Calculated properties

[SCAN] La3Zn2Sn (P4/mmm) (remark: doubtful: it includes the strain energy of another functional's geometry): E_f = -0.51 eV atom⁻¹
[hybrid DFT (HSE06)] Ru2RhAl3 (P4/mmm): E_f = -1.04 eV atom⁻¹
[RPA@r2SCAN] PtPd (P-6m2): E_f = 0.00 eV atom⁻¹
[r2SCAN+rVV10] MgSnP2O8 (C2/m): E_f = -2.48 eV atom⁻¹
[r2SCAN+SOC] Zn4Pt2InAl (P-6m2): E_f = -0.40 eV atom⁻¹
[hybrid DFT (HSE06)] Rh4As4Te3S (Cm): E_f = -0.69 eV atom⁻¹
[DFT-PBEsol] Ca4N2HI (R-3m): E_f = -1.09 eV atom⁻¹
[hybrid DFT (HSE06)] Sr2ZnS2F2 (P-4m2): E_f = -2.63 eV atom⁻¹
[N12] Cu2HgSiS4 (Pc): E_f = -0.36 eV atom⁻¹
[RPA@r2SCAN] Si3GeC4 (P-43m): E_f = -0.19 eV atom⁻¹
[hybrid DFT (HSE06)] In4Ge2TeS (I-4): E_f = -0.24 eV atom⁻¹
[rVV10] In2TiH6 (C2/m): E_f = 0.19 eV atom⁻¹